DFT results

the gas-phase reaction SbH2(SH) → SbH2 + SH by PBE0-D3(BJ) -> d_reactant(Sb-S), leaving ligand 2.426 Å, total Mayer-Wiberg bond order to the leaving ligand 0.96, relaxed force constant of the bond that breaks 186 N/m, q_Bader(LG), reactant (LG = leaving group) -0.41 e, electronic dissociation energy to unrelaxed fragments 263 kJ mol⁻¹